DFT results

We ran r2SCAN+rVV10 on NaMg2(SO3)2(OH)·H2O (P-1) and found that its first-neighbor distance r(H–O) is 0.97 Å, its first-neighbor distance r(S–O) is 1.51 Å, its first-neighbor distance r(Mg–O) is 2.02 Å and its first-neighbor distance r(Na–O) is 2.36 Å.